Calculated properties

- aqueous reaction S(O)2(OH)(OOH) + H16Si10 (SMILES [SiH2]1[SiH]2[SiH2][SiH]3[SiH2][SiH]1[SiH2][SiH]([SiH2]2)[SiH2]3) → H2SO4 + H16OSi10 (SMILES O[SiH]1[SiH]2[SiH2][SiH]3[SiH2][SiH]([SiH2]2)[SiH2][SiH]1[SiH2]3), in pure water, 1 M undissociated molecules, continuum solvation only: r²SCAN-D4/SMD//B3LYP-D4 (remark: checked against only a few measurements) Gibbs free energy of reaction at 25 °C -412.0 kJ mol⁻¹
- the aqueous reaction H2O + AlCl2(PH2)(H2O) → PH3 + AlCl2(OH)(H2O), undissociated molecules at 1 mol/L in pure water, no explicit solvent: PBE0-D3(BJ)/SMD//B3LYP-D4 (remark: checked against only a few measurements) Gibbs free energy of reaction at 25 °C -75.7 kJ mol⁻¹